DFT results

* α-cristobalite SiO2(101) with a single-silanol density of 4.9 nm⁻², band of the bend of CH bonded to two C and Hf (the 2nd highest in wavenumber of 6 such; 2 modes per cell) at the reacting site after the step O-H* + HfCp2Cl2 → O-Hf(C5H5)2Cl* + HCl, 1.6 nm² supercell: rev-vdW-DF2 (remark: not checked against measurements; the product may have lower forms) out-of-plane IR intensity per cell 0.1 km/mol